Calculated properties

Σ27 (552)[1-10] symmetric tilt grain boundary in fcc Rh; r2SCAN; min. Rh-Rh interatomic distance, d_min 2.44 Å